Computed values

Task: estimate the r2SCAN+rVV10 result for Bi_ad on free-standing ML 2H-WSe2 (remark: not checked against measurements).
Answer: formation energy when neutral (from solid Bi) 2.26 eV

Task: estimate the rev-vdW-DF2 result for F on S's site in free-standing monolayer 1T-HfS2 (remark: depends on the cell's size; not checked against measurements).
Answer: formation energy when neutral (from F2 gas and α-S) -2.10 eV

Task: estimate the rev-vdW-DF2 result for CH on S's site in free-standing monolayer 2H-WS2 (remark: a carrier spreads over the cell; a lower bound, as the guest's own compounds aren't counted; not checked against measurements).
Answer: formation energy when neutral (W-rich, with C from graphite and H from H2 gas) 1.24 eV and formation energy when neutral (S-rich, with C from graphite and H from H2 gas) 2.48 eV

Task: estimate the HSE06 result for H adatom on free-standing monolayer black phosphorus (remark: not checked against measurements).
Answer: formation energy when neutral (from H2 gas) 1.06 eV

Q: What does rev-vdW-DF2 give for Mg_Mo point defect in suspended monolayer 2H-MoTe2 (remark: not checked against measurements)?
A: The formation energy when neutral (from hcp Mg and bcc Mo) is 2.21 eV.

Task: estimate the HSE06 result for N substitutional at the Se site of freestanding single-layer 1T-HfSe2 (remark: depends on the cell's size; a lower bound, as the guest's own compounds aren't counted; not checked against measurements).
Answer: formation energy when neutral (Hf-rich, with N from N2 gas) -1.25 eV and formation energy when neutral (Se-rich, with N from N2 gas) 1.07 eV

Q: What does HSE06 give for the Cl adatom on free-standing penta-PdS2 monolayer (remark: a hybrid suits the metal reservoir poorly; not checked against measurements)?
A: The formation energy when neutral (from Cl2 gas) is 0.37 eV.

Q: What does r2SCAN+rVV10 give for CN on S's site in free-standing monolayer 2H-MoS2 (remark: a lower bound, as the guest's own compounds aren't counted; not checked against measurements)?
A: The formation energy when neutral (Mo-rich, with C from graphite and N from N2 gas) is 2.26 eV and the formation energy when neutral (S-rich, with C from graphite and N from N2 gas) is 3.65 eV.

Task: estimate the rev-vdW-DF2 result for the Cl adatom on free-standing penta-PdSe2 monolayer (remark: not checked against measurements).
Answer: formation energy when neutral (from Cl2 gas) -0.20 eV

Q: What does rev-vdW-DF2 give for SH on Se's site in free-standing monolayer InSe (remark: depends on the cell's size; not checked against measurements)?
A: The formation energy when neutral (from α-S, H2 gas and solid Se) is 1.41 eV.

Task: estimate the HSE06 result for a vanadium-substituted Mo site in free-standing monolayer 2H-MoSe2 (remark: a hybrid suits the metal reservoir poorly; a lower bound, as the guest's own compounds aren't counted; not checked against measurements).
Answer: formation energy when neutral (Mo-rich, with V from bcc V) 0.18 eV and formation energy when neutral (Se-rich, with V from bcc V) -2.13 eV

Task: estimate the r2SCAN+rVV10 result for N on As's site in free-standing monolayer arsenene (buckled honeycomb) (remark: not checked against measurements).
Answer: formation energy when neutral (from N2 gas and solid As) 1.73 eV and formation energy when neutral (with As from the monolayer itself and the rest from the elements) 1.82 eV

Task: estimate the HSE06 result for P on Sb's site in free-standing monolayer antimonene (buckled honeycomb) (remark: not checked against measurements).
Answer: formation energy when neutral (from black P and solid Sb) 0.25 eV and formation energy when neutral (with Sb from the monolayer itself and the rest from the elements) 0.31 eV

Q: What does r2SCAN+rVV10 give for N-site Si substitutional in a freestanding hexagonal BN sheet (remark: depends on the cell's size; not checked against measurements)?
A: The formation energy when neutral (from diamond-structure Si and N2 gas) is 7.80 eV.

Task: estimate the rev-vdW-DF2 result for substitutional C on the S site in freestanding GaS monolayer (remark: not checked against measurements).
Answer: formation energy when neutral (from graphite and α-S) 4.22 eV

Q: What does rev-vdW-DF2 give for Cl on Te's site in free-standing monolayer GaTe (remark: not checked against measurements)?
A: The formation energy when neutral (from Cl2 gas and solid Te) is 0.09 eV.

Q: What does HSE06 give for Se substitutional at the S site of freestanding single-layer 1T-SnS2 (remark: not checked against measurements)?
A: The formation energy when neutral (from solid Se and α-S) is 0.10 eV.

Q: What does HSE06 give for Re substitutional at the Pt site of freestanding single-layer 1T-PtSe2 (remark: a hybrid suits the metal reservoir poorly; a lower bound, as the guest's own compounds aren't counted; not checked against measurements)?
A: The formation energy when neutral (Pt-rich, with Re from hcp Re) is 1.34 eV and the formation energy when neutral (Se-rich, with Re from hcp Re) is -0.21 eV.

Task: estimate the HSE06 result for Sb on Ga's site in free-standing monolayer GaSe (remark: a lower bound, as the guest's own compounds aren't counted; not checked against measurements).
Answer: formation energy when neutral (Ga-rich, with Sb from solid Sb) 2.54 eV and formation energy when neutral (Se-rich, with Sb from solid Sb) 1.12 eV

Task: estimate the r2SCAN+rVV10 result for OH occupying one Se site in an unsupported 1T-phase SnSe2 monolayer (remark: depends on the cell's size; a lower bound, as the guest's own compounds aren't counted; not checked against measurements).
Answer: formation energy when neutral (Sn-rich, with O from O2 gas and H from H2 gas) -2.52 eV and formation energy when neutral (Se-rich, with O from O2 gas and H from H2 gas) -1.96 eV

Q: What does HSE06 give for W substitutional at the Zr site of freestanding single-layer 1T-ZrS2 (remark: not checked against measurements)?
A: The formation energy when neutral (from bcc W and hcp Zr) is 4.50 eV.

Q: What does rev-vdW-DF2 give for a vacancy of S beside a vacancy of S across the layer in free-standing monolayer GeS (puckered) (remark: depends on the cell's size; not checked against measurements)?
A: The formation energy when neutral (from α-S) is 3.58 eV, the formation energy when neutral (Ge-rich) is 2.65 eV and the formation energy when neutral (S-rich) is 3.58 eV.

Q: What does HSE06 give for H adatom on free-standing monolayer MoSi2N4 (remark: depends on the cell's size; not checked against measurements)?
A: The formation energy when neutral (from H2 gas) is 1.83 eV.

Task: estimate the HSE06 result for substitutional N on the O site in freestanding BiOCl monolayer (remark: not checked against measurements).
Answer: formation energy when neutral (from N2 gas and O2 gas) 5.04 eV